Relaxed structures from a DFT study of the reaction O-H* + AsCl3 → O-AsCl2* + HCl (first ligand exchange) on hydroxylated monoclinic HfO2(-111), with 2.3 terminal OH and 2.3 bridging OH per nm²

They can include metastable forms, forms that only their symmetry keeps from distorting, and reference structures, such as a clean host or a free molecule. Many lattices were held, and may come from another functional. Learned potentials proposed many of the starting structures, and made any amorphous part.

A slab (1 As, 2 Cl, 11 H, 36 Hf and 78 O atoms), relaxed in r2SCAN+rVV10 with the first 45 atoms held:
128
Lattice="11.8704 0 0 -4.9449 11.0328 0 0 0 27.5" pbc="T T F"
H 5.751 0.775 6.004
H 0.148 4.439 6
H 6.411 8.122 6.001
O 6.536 0.742 6.556
O 0.933 4.409 6.553
O 7.196 8.091 6.554
H 7.313 2.317 6.789
H 1.708 5.995 6.787
H -3.897 9.674 6.787
O 7.827 3.063 7.194
O 2.221 6.74 7.193
O -3.384 10.418 7.194
O 10.59 0.437 7.717
O 4.985 4.115 7.717
O -0.62 7.793 7.717
O 4.18 0.523 7.891
O -1.425 4.201 7.891
O 4.84 7.878 7.891
O 1.743 1.992 8.309
Hf 9.5 2.307 8.263
O 8.008 5.67 8.308
Hf 3.895 5.984 8.263
O 2.403 9.348 8.307
Hf -1.71 9.662 8.263
Hf 6.26 0.164 8.485
O 8.253 0.694 8.528
Hf 3.756 2.563 8.468
Hf 0.655 3.841 8.484
O 2.648 4.372 8.528
Hf -1.849 6.241 8.467
Hf 6.92 7.519 8.484
O -2.957 8.05 8.527
Hf 4.416 9.918 8.467
Hf 0.508 0.409 8.787
Hf 6.774 4.087 8.787
Hf 1.168 7.764 8.787
O 5.817 2.115 9.188
O 0.213 5.793 9.187
O 6.478 9.47 9.187
O -0.555 2.245 9.378
O 5.71 5.923 9.378
O 0.105 9.6 9.378
O 8.502 3.201 9.728
O 2.897 6.879 9.728
O -2.708 10.556 9.728
O 3.699 2.762 10.433
O -1.909 6.44 10.432
O 4.361 10.121 10.438
O 6.61 0.148 10.789
O 1.006 3.824 10.779
O 7.272 7.512 10.788
O 0.208 0.294 10.94
O 6.471 3.975 10.935
O 0.863 7.659 10.939
Hf 5.494 1.978 11.292
Hf -0.111 5.652 11.285
Hf 6.148 9.337 11.294
Hf -0.268 2.275 11.541
Hf 5.994 5.956 11.542
O 4.223 0.413 11.614
O -1.38 4.086 11.613
O 4.886 7.77 11.618
Hf 0.386 9.638 11.574
O 9.625 1.677 11.675
O 4.019 5.367 11.672
Hf 2.901 7.18 11.75
O -1.593 9.037 11.685
Hf 8.512 3.488 11.751
Hf -2.691 10.855 11.753
Hf 8.356 0.117 11.99
Hf 2.756 3.802 11.973
Hf -2.852 7.464 11.98
O 1.77 1.795 12.349
O 8.031 5.466 12.346
O 2.422 9.157 12.354
O 7.236 1.948 12.505
O 1.63 5.636 12.487
O -3.972 9.31 12.525
O 4.555 3.016 12.829
O -1.063 6.675 12.825
O 5.21 10.353 12.85
O -0.283 2.526 13.571
O 5.989 6.214 13.575
O 0.364 9.897 13.609
O 8.801 3.522 13.919
O 3.192 7.204 13.911
O -2.394 10.889 13.943
O 2.422 3.68 14.052
O -3.197 7.317 14.076
O 3.089 11.016 14.084
Hf 1.468 1.695 14.501
Hf 7.737 5.351 14.498
Hf 2.11 9.044 14.505
O -0.01 5.053 14.713
Hf -3.613 9.292 14.743
O 5.59 1.397 14.763
Hf 7.587 1.922 14.812
Hf 4.496 3.24 14.789
Hf 1.983 5.606 14.792
Hf -1.106 6.859 14.783
O 6.273 8.747 14.78
Hf 5.153 10.567 14.815
O 0.249 0.088 14.991
Hf -1.261 3.458 15.035
O 6.512 3.773 14.998
Hf 4.992 7.151 15.026
O 0.897 7.436 14.996
Hf -0.61 10.864 15.132
O -1.553 8.865 15.334
O 9.667 1.564 15.4
O 4.053 5.261 15.397
O 3.262 1.742 15.516
O -2.344 5.332 15.572
O 3.927 9.012 15.555
O 0.419 2.713 16.086
O 6.666 6.366 16.099
O 1.119 10.057 16.088
H 0.936 3.466 16.49
H 7.171 7.08 16.536
H 1.621 10.79 16.532
O 7.318 1.344 16.738
O 1.688 4.998 16.71
O -3.794 8.756 16.77
H 8.097 1.321 17.301
H 2.462 4.962 17.281
Cl -1.631 10.796 17.666
As -2.391 8.601 17.755
Cl -3.395 8.827 19.705

A slab (1 As, 2 Cl, 11 H, 36 Hf and 78 O atoms), relaxed in r2SCAN+rVV10 with the first 45 atoms held:
128
Lattice="11.8704 0 0 -4.9449 11.0328 0 0 0 27.5" pbc="T T F"
H 5.751 0.775 6.004
H 0.148 4.439 6
H 6.411 8.122 6.001
O 6.536 0.742 6.556
O 0.933 4.409 6.553
O 7.196 8.091 6.554
H 7.313 2.317 6.789
H 1.708 5.995 6.787
H -3.897 9.674 6.787
O 7.827 3.063 7.194
O 2.221 6.74 7.193
O -3.384 10.418 7.194
O 10.59 0.437 7.717
O 4.985 4.115 7.717
O -0.62 7.793 7.717
O 4.18 0.523 7.891
O -1.425 4.201 7.891
O 4.84 7.878 7.891
O 1.743 1.992 8.309
Hf 9.5 2.307 8.263
O 8.008 5.67 8.308
Hf 3.895 5.984 8.263
O 2.403 9.348 8.307
Hf -1.71 9.662 8.263
Hf 6.26 0.164 8.485
O 8.253 0.694 8.528
Hf 3.756 2.563 8.468
Hf 0.655 3.841 8.484
O 2.648 4.372 8.528
Hf -1.849 6.241 8.467
Hf 6.92 7.519 8.484
O -2.957 8.05 8.527
Hf 4.416 9.918 8.467
Hf 0.508 0.409 8.787
Hf 6.774 4.087 8.787
Hf 1.168 7.764 8.787
O 5.817 2.116 9.188
O 0.213 5.793 9.187
O 6.478 9.47 9.187
O -0.556 2.245 9.378
O 5.71 5.923 9.378
O 0.104 9.6 9.378
O 8.502 3.201 9.728
O 2.897 6.879 9.728
O -2.708 10.556 9.728
O 3.699 2.762 10.433
O -1.909 6.44 10.432
O 4.361 10.121 10.437
O 6.61 0.148 10.789
O 1.006 3.824 10.778
O 7.272 7.512 10.788
O 0.208 0.294 10.94
O 6.471 3.975 10.935
O 0.863 7.659 10.939
Hf 5.494 1.979 11.292
Hf -0.111 5.652 11.285
Hf 6.148 9.337 11.293
Hf -0.268 2.275 11.542
Hf 5.994 5.956 11.542
O 4.223 0.413 11.613
O -1.38 4.086 11.613
O 4.886 7.77 11.617
Hf 0.386 9.638 11.574
O 9.625 1.677 11.676
O 4.019 5.367 11.672
Hf 2.901 7.18 11.75
O -1.593 9.037 11.685
Hf 8.512 3.488 11.751
Hf -2.69 10.855 11.753
Hf 8.356 0.116 11.99
Hf 2.756 3.802 11.973
Hf -2.852 7.464 11.98
O 1.769 1.795 12.349
O 8.031 5.467 12.346
O 2.422 9.158 12.354
O 7.236 1.948 12.505
O 1.63 5.635 12.487
O -3.972 9.31 12.525
O 4.555 3.016 12.829
O -1.063 6.675 12.825
O 5.21 10.352 12.85
O -0.283 2.526 13.571
O 5.989 6.215 13.574
O 0.364 9.898 13.609
O 8.801 3.522 13.919
O 3.192 7.204 13.911
O -2.394 10.889 13.943
O 2.422 3.68 14.053
O -3.196 7.317 14.076
O 3.089 11.015 14.084
Hf 1.468 1.695 14.502
Hf 7.737 5.352 14.498
Hf 2.11 9.045 14.506
O -0.01 5.053 14.712
Hf -3.613 9.292 14.743
O 5.589 1.397 14.761
Hf 7.587 1.923 14.811
Hf 4.496 3.24 14.789
Hf 1.983 5.606 14.791
Hf -1.105 6.859 14.783
O 6.273 8.747 14.782
Hf 5.153 10.566 14.815
O 0.249 0.088 14.992
Hf -1.261 3.458 15.035
O 6.512 3.773 14.998
Hf 4.992 7.151 15.027
O 0.898 7.436 14.996
Hf -0.61 10.864 15.133
O -1.552 8.866 15.333
O 9.667 1.564 15.398
O 4.053 5.262 15.398
O 3.262 1.741 15.517
O -2.343 5.332 15.572
O 3.927 9.012 15.555
O 0.419 2.714 16.086
O 6.667 6.366 16.099
O 1.12 10.058 16.088
H 0.936 3.468 16.489
H 7.171 7.081 16.535
H 1.621 10.793 16.53
O 7.315 1.339 16.736
O 1.686 4.997 16.709
O -3.789 8.754 16.771
H 8.094 1.314 17.3
H 2.459 4.959 17.281
As -2.382 8.591 17.749
Cl -1.623 10.787 17.673
Cl -3.379 8.797 19.706
